DFT results

* hexagonal LiTaO2 [#194]: DFT (r2SCAN) (remark: doubtful) electron effective mass 1.63 m_0
* hexagonal HfNbAsP [#187]: DFT (r2SCAN) volume 17.9 Å³ per atom
* rhombohedral CsNa2P [#166]: hybrid DFT (HSE06) theoretical bandgap energy 0.82 eV
* Ti2MnFePt4 [Cmmm]: HISS volume 14.8 Å³ per atom
* tetragonal CaAgO2 [#123]: DFT (PBEsol) formation energy from the elements -1.53 eV atom⁻¹
* tetragonal Al4NPAs2 [#111], (001) biaxial strain, ε = -1%: hybrid DFT (HSE06) volume 18.2 Å³ per atom
* HfSi3C4 [R3m]: MACE-MPA-0 (machine-learned potential) volume 12.0 Å³ per atom
* orthorhombic NaTlSSe [#24]: hybrid DFT (HSE06) theoretical bandgap energy 1.80 eV